Computed values

Compound, Symmetry, Theory, Remark, Formation energy [eV/atom], expt.
Ta2Pd3Ru3Si4, I4/mmm, PET-MAD-S 1.6 (machine-learned potential), -, -0.38, -
BiSbSTeSe, Cm, optB86b-vdW, doubtful: it includes the strain energy of another functional's geometry, -0.31, -
Mg2Be3S4Se, Imm2, MS1, doubtful: it includes the strain energy of another functional's geometry, -1.21, -
TiNbRu, "I4mm, #107", DFT-LDA, doubtful: it includes the strain energy of another functional's geometry, -0.40, -
YIrNiP2, "I-4m2, #119", DFT-LDA, -, -1.01, -
YZr2Ni2, "I4/mmm, #139", r2SCAN+rVV10, -, -0.24, -
LaYSeTe, "R3m, #160", r2SCAN meta-GGA, -, -1.93, -
ZrNbAs, "I4/mmm, #139", DFT (PBEsol), -, -0.91, -
Cu3SbS4, P-43m, LDA+SOC, doubtful: it includes the strain energy of another functional's geometry, -0.32, "Cu3SbS4 (I-42m): formation enthalpy = -200 kJ/mol (298 K, EMF)"
ordered SrSb0.5As2.5, "Cm, #8", DFT (PBEsol), -, -0.53, -
Sc2Fe3Ir, "R-3m, #166", SevenNet-l3i5 (machine-learned potential), -, -0.49, -
Cd3TiRh4, "P4/mmm, #123", r2SCAN meta-GGA, -, -0.39, -
TiNbCN, "P4/mmm, #123", RPA@r2SCAN, -, -1.16, -
TaNi6Cd, "P4/mmm, #123", BEEF-vdW, -, -0.16, -
SrSiSO6, P312, SevenNet-l3i5+D3(BJ) (machine-learned potential), -, -2.08, -
Nb2PbC, "P6_3/mmc, #194", r2SCAN meta-GGA, -, -0.39, -